LaInF6 [Fm-3m, #225] by BEEF-vdW => formation energy -3.43 eV/atom
Sr2SeF2 [I4/mmm, #139] by LDA => formation energy -3.47 eV/atom